| Compound | Case | Method | Result |
|---|---|---|---|
| PhSH adsorbed on W(110), with half a layer of O in threefold hollows (2×1) | coverage 0.88 per nm², intact | r²SCAN+rVV10 | length of the shortest adsorbate-to-surface S-W bond 2.62 Å; largest change in S-C bond length on adsorption 0.021 Å |
| MeSH adsorbed on bare monoclinic WO3(001) | non-dissociative adsorption, θ = 0.92 nm⁻² | r²SCAN+rVV10 | length of the shortest adsorbate-to-surface S-W bond 2.80 Å; largest change in S-C bond length on adsorption -0.003 Å; largest change in S-H bond length on adsorption 0.003 Å; largest change in C-H bond length on adsorption -0.001 Å |